[DD-r²SCAN] wurtzite AlN (P63mc), vacancy of Al next to interstitial H, in its lowest form at each charge (remark: not checked against measurements): relaxation volume (charge -2, Fermi level at the valence band top) = 4.5 Å³, relaxation volume (charge -2, Fermi level at the conduction band bottom) = -9.6 Å³, slope of the formation energy with tensile biaxial strain in the (001) plane (charge -2, Fermi level at the valence band top) = -328 meV/%, slope of the formation energy with tensile strain under uniaxial stress along [100] (charge -2, Fermi level at the valence band top, minimum over orientations) = -126 meV/%, slope of the formation energy with tensile strain under uniaxial stress along [100] (charge -2, Fermi level at the valence band top, maximum over orientations) = -112 meV/%
[DD-RSH-CAM] cubic SrTiO3 (No. 221), Ru-on-Sr substitution (RuSr): emission width at 300 K (hole capture at charge +1) = 0.65 eV
[r²SCAN + Landauer transport] hcp Os(0001)/fcc Ir(111) interface, stacking listed from the bottom, up to 0.4% strain, close-packed rows aligned (remark: this method missed its lab check; an idealized interface): specific resistance = 0.339 fΩ m², mean electron reflection probability (incident from the lower Os) = 26.6 %, mean electron reflection probability (incident from the upper Ir) = 43.8 %, Landauer conductance per area = 1.039 ×10¹⁵ S/m²
[r2SCAN] beta-Si3N4, B-C pair (BSi–CSi), charge +1, Cs symmetry, local vibrational mode: the 4th highest of 4 found about its light atoms, mostly of atoms other than the defect's C and B, in a phonon gap (remark: its lab check passed, but had no case like this; further local modes may be missing): harmonic wavenumber = 786 cm-1, harmonic wavenumber (¹⁰B in place of ¹¹B at the defect's B) = 790 cm-1, harmonic wavenumber (¹⁵N in place of ¹⁴N at an N 1.59 Å from the defect's B) = 773 cm-1
[LC-ωPBE-D3(BJ)/SMD//B3LYP-D4] aqueous reaction of water with the Nb2O5 model cluster NbO(OH)2-ONbO(OH)2 that breaks the Nb–O bond, microsolvated by 3 additional waters, hydrolysis in pure water (remark: this method missed its lab check; the metal has fewer neighbors than in many solids, so may react far more easily than its film; the metal may hold too few waters; ωB97M-V's barriers on metals are below measured ones; forms with a further bridge, which can be much lower, were left out): Gibbs energy barrier at 25 °C (largest rise from the reactants or any minimum reached first) = 49.2 kJ/mol, log10 of the Eyring rate per bond in s⁻¹ (25 °C, in pure water) = 4.2
[r²SCAN+rVV10] a-HfO2 with an areal fluorine density of 6.7×10¹⁴ cm⁻², ligand transfer F* + NbCl5 → Cl* + NbFCl4, which hands Cl to a top Hf atom (originally bonded to 5 F and 1 O), 1.19 nm² surface cell (remark: one patch of a glass that a learned potential made; the surface is metastable, as it has a lower form): Bader charge of the reacting F atom at the transition state = -0.77 e, Bader charge of the reacting Nb atom at the transition state = 2.53 e, Bader charge of the reacting Cl atom at the transition state = -0.67 e
[r2SCAN] non-crystalline In–Ga–Zn oxide with [In]:[Ga]:[Zn] = 5:1:3, O atom (bonded to 3 In and 1 Zn; 3.05 Å from the defect) at an O vacancy holding two H (charge +2; as one H on metal and a hydroxyl; the missing O was bonded to 3 In and 1 Zn; nearest metals In at 2.0 Å, In at 2.5 Å, In at 2.6 Å, Zn at 2.6 Å and In at 3.6 Å) (remark: not checked against measurements; a learned potential made the glass; without the cell's charged background, about 0.2 eV higher per unit of positive charge; with the core hole its sign may differ): initial-state O 1s binding-energy shift (relative to its element's mean in the defect-free film) = 0.33 eV, initial-state O 1s binding-energy shift (relative to the same atom without the defect) = 0.14 eV
[transition-state theory on optB88-vdW//r²SCAN+rVV10] wurtzite CoO(0001) with 5.7 bridging OH per nm² (a model of cobalt's native oxide), reaction C5H7O2* + H2 → Hacac + H* at a full inhibitor layer of acetylacetone (enol) (bound by Hacac + OH* → C5H7O2* + H2O; 2.8 per nm²), 1.40 nm² cell, gas at 10 Pa (remark: r2SCAN+rVV10 missed its lab check on layers' densities and losses; a higher saddle may lie on the way; this method nearly closes the oxide's gap): log10 of the net rate per site in s⁻¹, ignoring competing reactions (150 °C) = -13.1, log10 of the net rate per site in s⁻¹, ignoring competing reactions (250 °C) = -9.1, log10 of the net rate per site in s⁻¹, ignoring competing reactions (350 °C) = -6.6, log10 of the net rate per site in s⁻¹, ignoring competing reactions (450 °C) = -5.1
[PBE0-D3(BJ) on r²SCAN+rVV10 geometries] vitreous La2O3, one H2O molecule, lowest-energy solute site in one amorphous cell, centred 2.48 Å from the nearest atom of the solute-free host, minimum solute–host separation r(H–O) = 1.47 Å (remark: not checked against measurements; a learned potential made the glass; for the intact gas, which may also react with the glass; a structure isn't fully relaxed): solution energy (from the free gas, negative if bound) = -1.22 eV
[transition-state theory on HSE06-D3(BJ)//r²SCAN+rVV10] methyl-functionalized amorphous SiO2 (model of SiOCH) with 2.8 Si-CH3/nm² and 1.4 OH/nm², (ethylcyclopentadienyl)(pyrrolyl)ruthenium adsorbed on a full inhibitor layer of bis(dimethylamino)dimethylsilane (bound by SiMe2(NMe2)2 + H* → SiC4H12N* + C2H7N; 0.7 per nm²), supercell area 1.45 nm², p_gas = 10 Pa (remark: not checked against measurements; one patch of a glass that a learned potential made; the slab may have a lower form; with estimated vibrations): log10 of the equilibrium fractional coverage by the intact molecule, ignoring reactions (250 °C) = -7.2
[LAK with a full core hole on r²SCAN geometries] non-crystalline In–Ga–Zn oxide with [In]:[Ga]:[Zn] = 10:1:1, O atom (of a hydroxyl; neighbours Zn at 2.13 Å (which has 5 O), In at 2.20 Å (6 O), In at 2.28 Å (5 O); H at 1.003 Å; 1.0 Å from the defect) at interstitial H (charge +1; as a hydroxyl; nearest metals Zn at 2.4 Å, In at 2.6 Å, Ga at 2.6 Å, In at 2.7 Å and In at 2.8 Å) (remark: such values missed their lab check; a learned potential made the glass): shift of the onset of the O K-edge absorption (relative to the same atom without the defect) = 1.76 eV, shift of the centroid of the O K-edge absorption (relative to the same atom without the defect) = 1.03 eV
[TASK on r²SCAN geometries] BeO (No. 186), I2 stacking fault on (0001), image separation of 48 Å (remark: not checked against measurements): calculated band gap narrowing = 0.074 eV, valence band edge relative to the perfect crystal's = 0.025 eV, conduction band edge relative to the perfect crystal's = -0.049 eV
[r2SCAN] non-crystalline In–Ga–Zn oxide with [In]:[Ga]:[Zn] = 1:1:2, O atom (bonded to 1 In, 1 Ga and 1 Zn; 3.91 Å from the defect) at an O vacancy (charge 0; the missing O was bonded to 1 In, 1 Ga and 1 Zn; nearest metals Ga at 1.4 Å, In at 1.8 Å, Zn at 2.4 Å, Zn at 3.2 Å and Zn at 3.3 Å) (remark: not checked against measurements; a learned potential made the glass; with the core hole its sign may differ): initial-state O 1s binding-energy shift (relative to its element's mean in the defect-free film) = -0.31 eV, initial-state O 1s binding-energy shift (relative to the same atom without the defect) = -0.05 eV
[RPBE//rev-vdW-DF2] an adlayer of atomic Al on Cu(111), 0.9 nm² cell (remark: not checked against measurements; lies above a mixture of thinner and denser layers in rev-vdW-DF2): mean formation energy per adsorbate (4.4 per nm², against Al(s)) = 0.07 eV, mean formation energy per adsorbate (6.7 per nm², against Al(s)) = -0.09 eV, mean formation energy per adsorbate (8.9 per nm², against Al(s)) = -0.12 eV, mean formation energy per adsorbate (11.1 per nm², against Al(s)) = -0.22 eV
[r2SCAN] low-density non-crystalline InGaZnO4 (mass density 5.24 g/cm³), O atom (of a hydroxyl; neighbours Ga at 1.84 Å (which has 4 O), Zn at 2.00 Å (4 O); H at 0.982 Å; 0.98 Å from the defect) at interstitial H (charge +1; as a hydroxyl; nearest metals Ga at 2.3 Å, Zn at 2.6 Å, Zn at 2.8 Å, Ga at 3.3 Å and In at 3.5 Å) (remark: not checked against measurements; a learned potential made the glass; without the cell's charged background, about 0.2 eV higher per unit of positive charge; with the core hole its sign may differ): initial-state O 1s binding-energy shift (relative to its element's mean in the defect-free film) = 0.90 eV, initial-state O 1s binding-energy shift (relative to the same atom without the defect) = 1.26 eV
[rev-vdW-DF2] reaction dmap* → CH3N(CH3)CH2C(CH3)O* + H* on Ni/Si-terminated NiSi(111) precovered with 10.4 O per nm², 1.16 nm² cell, dmap: 1-dimethylamino-2-propoxide (remark: the layer has a lower arrangement that the search missed; the surface itself rearranges; the layer rearranges into a lower form than its reference; the search may have missed a lower arrangement of the layer; may include a further rebuilding of the surface): C-H distance in the transition state (breaking bond) = 2.18 Å, magnitude of the transition state's imaginary frequency (rigid slab) = 424 cm-1, net Bader charge on the adsorbate in the transition state = -0.67 e
[r²SCAN+rVV10] anatase TiO2 with 1 Be for Ti and 1 W for Ti in 8 formula units, lowest arrangement found, stress-free, space group P1 (remark: not checked against measurements): mean bond length of Ti = 1.940 Å, effective coordination number of Ti = 5.8, mean bond length of Be = 1.574 Å, effective coordination number of Be = 3, mean bond length of W = 1.901 Å, effective coordination number of W = 5.7
[r2SCAN] anatase (TiO2), Y-H pair (Y_Ti–H_i), q = 0: Bader charge of O (one atom 1.1 Å from the defect's centre) = -1.35 e, Bader charge of O (mean over 3 atoms 2.3 Å from the defect's centre) = -1.20 e, Bader charge of Ti (mean over 2 atoms 2.5 Å from the defect's centre) = 2.30 e, Bader charge of O (mean over 2 atoms 2.8 Å from the defect's centre) = -1.19 e, Bader charge of O (mean over 2 atoms 3.2 Å from the defect's centre) = -1.19 e, Bader charge of O (one atom 3.5 Å from the defect's centre) = -1.19 e
[r²SCAN with semicore states] non-crystalline In–Ga–Zn oxide with [In]:[Ga]:[Zn] = 1:1:4, Zn atom (bonded to 4 O at 1.88 to 2.04 Å), defect-free quenched configuration #4 (remark: such values missed their lab check; a learned potential made the glass): quadrupole coupling C_Q of ⁶⁷Zn = 24.7 MHz
[r2SCAN] non-crystalline In–Ga–Zn oxide with [In]:[Ga]:[Zn] = 2:1:1, O atom (bonded to 4 In; 3.54 Å from the defect) at an O vacancy holding one H (charge -1; as H on metal; the missing O was bonded to 1 In and 2 Ga; nearest metals Ga at 1.8 Å, In at 2.1 Å, Ga at 2.7 Å, In at 3.2 Å and Zn at 3.3 Å) (remark: such values missed their lab check; a learned potential made the glass; it may ionize in a larger cell; metals trap two of the electrons, and in HSE06 such forms are almost never as stable as charge +1; includes a lasting rearrangement of the glass): quadrupole coupling C_Q of ¹⁷O = -2.48 MHz, field-gradient asymmetry η = 0.17
[r²SCAN+rVV10//rev-vdW-DF2] cobalt–CH3NC(CH2)NCH3 fragment on the Si-terminated CoSi2(111) surface (remark: the same calculation in rev-vdW-DF2 missed its lab check): formation energy (against Co(s), CH4(g), NH3(g) and H2(g)) = 4.23 eV
[PBEsol + Landauer transport] (311) twin plane boundary in C11b-phase MoSi2 (remark: the same calculation in r2SCAN missed its lab check on pure metals' clean boundaries; sensitive to the cell, as the crystal has few channels): specific resistance = 12.4 fΩ m², mean electron reflection probability = 60.7 %, Landauer conductance per area = 0.04913 ×10¹⁵ S/m²
[rev-vdW-DF2] K atom adsorbed on the surface of a freestanding 1T-PtS2 monolayer (remark: such values missed their lab check): transition level above valence band (+1/0) = 1.37 eV, transition level below conduction band (+1/0) = 0.39 eV, transition level relative to the vacuum level (+1/0) = -5.19 eV, transition level above valence band (0/-1) = 2.20 eV, transition level below conduction band (0/-1) = -0.44 eV, transition level relative to the vacuum level (0/-1) = -4.36 eV
[HSE06 (relaxed in HSE06)] substitutional Cl at the O site in a-InGaZnO with In:Ga:Zn = 5:1:6, O site, d(O–Zn) = 1.90, 1.93 Å and d(O–In) = 2.09 Å in the pristine structure, E_F = E_CBM, chemical potentials from ½Cl2 and ½O2 (remark: a learned potential made the glass; not checked against measurements; one site in one model; the ion has left its site, so it's more like an interstitial near a neutral vacancy; includes a lasting rearrangement of the glass): formation energy (charge -1) = 3.29 eV
[r²SCAN + Kubo-Greenwood on PBEsol geometries] Cu80N20 in amorphous form, liquid-quenched, without atomic vibrations (remark: this method missed its lab check on glasses; some light atoms bonded to each other; partly a metal with trapped N2 molecules; its elements have begun to separate, so it may depend on the cell's size; not fully relaxed; a learned potential made the glass): residual resistivity = 213 μΩ cm
[DD-r²SCAN] 4H-SiC (No. 186), S-on-C substitution (SC), lowest-energy configuration for each charge state (remark: not checked against measurements): lowest principal value of the elastic dipole (positive if it expands the crystal) (charge 0) = 14.4 eV, middle principal value of the elastic dipole (positive if it expands the crystal) (charge 0) = 15.0 eV, highest principal value of the elastic dipole (positive if it expands the crystal) (charge 0) = 19.8 eV
[PBEsol ΔSCF on r²SCAN+rVV10 geometries] clean Mo(110), C atom (bonded to H, 2 C and Ru; one of 4 alike) of intact adsorbed (benzene)(1,3-cyclohexadiene)ruthenium, 0.89 nm⁻² coverage (remark: not checked against measurements; partly dissociated, with a bond stretched by over 18%): core-level C 1s binding-energy shift (relative to C bonded to H, 2 C and Ru in gaseous Ru(C6H6)(chd), 1.43, 1.52 and 2.16 Å from its heavy neighbours, after adding the adsorbate-free surface's work function) = 0.00 eV
[r²SCAN-D4//ωB97X-D3(BJ)] the gas-phase dissociative ionization e⁻ + C3F3 → CF2 + C2F⁺ + 2 e⁻, parent molecule: trifluoropropargyl radical (remark: not checked against measurements): thermochemical threshold energy at 0 K = 15.43 eV
[CCSD(T)//PBE0-D3(BJ)] gas-phase reaction MoCl5(NHtBu) → MoCl5 + NHtBu (remark: not checked against measurements): bond dissociation enthalpy at 298 K = 160.7 kJ/mol
[transition-state theory on rev-vdW-DF2//r²SCAN+rVV10 (no better than guessing on published processes)] bare Ru(0001) versus methylated amorphous SiO2 (a model of SiOCH), with 2.8 Si-CH3 and 1.4 OH per nm², initial uptake of RuO4 after the inhibitor C6H6 (100 Pa; a full layer wherever it stays), precursor at 10 Pa (remark: this method missed its lab check on sticking probabilities; first steps on ideal surfaces, not a film's selectivity; one patch of a glass that a learned potential made; the slab may have a lower form; this approach missed its lab check on selectivity; uptake on Ru(0001) may be too high; uptake on SiOCH may be too low): log10 of the uptake rate on Ru(0001) over that on SiOCH (150 °C) = 13.8
[r2SCAN] a-Ga-Zn-O (cation ratio Ga:Zn = 2:1), Ga atom (neighbours O at 1.79, 1.86, 1.93 and 1.96 Å; nearest metal Ga at 3.11 Å; 3.97 Å from the defect) at an O vacancy holding one H (charge 0; as H on metal; the missing O was bonded to 2 Ga and 2 Zn; nearest metals Zn at 1.7 Å, Ga at 2.1 Å, Zn at 2.4 Å, Ga at 2.5 Å and Ga at 3.5 Å) (remark: a learned potential made the glass; this form is never the stable one in HSE06): net s spin on the atom (in its PAW sphere) = 0.005 electrons, net p spin on the atom (in its PAW sphere) = 0.004 electrons, net d spin on the atom (in its PAW sphere) = 0.001 electrons
[ωB97M(2)//PBE0-D3(BJ)] gas-phase reaction RuF4 → RuF3 + F (remark: not checked against measurements): reaction enthalpy at 298 K = 336.3 kJ/mol